Computed values

According to LDA, Cr-site Pb in cadmium selenochromite (I4₁/amd) (1 in every 8 substituted) has a net μ_spin per cell of 20 Bohr magnetons and a maximum atom-resolved spin moment of 3.377 Bohr magnetons.
According to HSE06, Sb substituting for Se in beta-GaSe (P63/mmc) (1 in 16) (remark: doubtful) has a net μ_spin per cell of 0.500 Bohr magnetons and a maximum atom-resolved spin moment of 0.143 Bohr magnetons.
At the r2SCAN level, N substituting for O (1-fold site) in Pb2CuTeO6 (I4/m) (1 in 30) shows a net μ_spin per cell of 6 Bohr magnetons and a maximum atom-resolved spin moment of 0.692 Bohr magnetons.
According to optB88-vdW, a neutral Ti antisite on the Sn site (next to 6 S) in TiSnS₃Se (P3m1) (36-atom supercell) (remark: doubtful) has a net μ_spin per cell of 0.156 Bohr magnetons and a maximum atom-resolved spin moment of 0.093 Bohr magnetons.
According to r2SCAN, Ge-site As in ordered Si₀.₈₇₅Ge₀.₁₂₅ (P4̄3m) (1 in every 4 substituted) (remark: doubtful) has a net μ_spin per cell of 0.462 Bohr magnetons and a maximum atom-resolved spin moment of 0.010 Bohr magnetons.
According to LDA, a neutral Ge self-interstitial in phenacite-type trigermanium tetranitride (28-atom supercell) has a net μ_spin per cell of 0.000 Bohr magnetons and a maximum atom-resolved spin moment of 0.000 Bohr magnetons.
According to PBE, a neutral vacant C site in ordered Sn₀.₇₅Si₀.₂₅C (P4̄3m) (32-atom supercell) (remark: doubtful: the moment doesn't fit the electron count, so bands are partly filled on this k-mesh) has a net μ_spin per cell of 0.640 Bohr magnetons and a maximum atom-resolved spin moment of 0.292 Bohr magnetons.
According to LDA, a neutral vacant Cr site in CaCrF₄ (I4/mcm) (24-atom supercell) has a net μ_spin per cell of 10 Bohr magnetons and a maximum atom-resolved spin moment of 3.942 Bohr magnetons.
At the PBEsol level, a neutral vacant Ga site (site 3 of 3) in ordered Ga₀.₃₇₅Al₀.₆₂₅As₀.₅Sb₀.₅ (P3m1) (48-atom supercell) (remark: doubtful: the moment doesn't fit the electron count, so bands are partly filled on this k-mesh) shows a net μ_spin per cell of 1.593 Bohr magnetons and a maximum atom-resolved spin moment of 0.124 Bohr magnetons.
According to PBEsol, Se-site Sb in a sheet of ordered InSe₀.₅S₀.₅ (1 in every 8 substituted) has a net μ_spin per cell of 1 Bohr magnetons and a maximum atom-resolved spin moment of 0.169 Bohr magnetons.
At the HSE06 level, a neutral Zn vacancy (site 1 of 2) in CdZnO2 (P3m1) (32-atom cell) shows a net μ_spin per cell of 2 Bohr magnetons and a maximum atom-resolved spin moment of 0.433 Bohr magnetons.
According to PW91, Ga-site Pb (site 1 of 5) in Ga₅InN₆ (P3m1) (1 in every 15 substituted) (remark: doubtful: the moment doesn't fit the electron count, so bands are partly filled on this k-mesh) has a net μ_spin per cell of 0.875 Bohr magnetons and a maximum atom-resolved spin moment of 0.133 Bohr magnetons.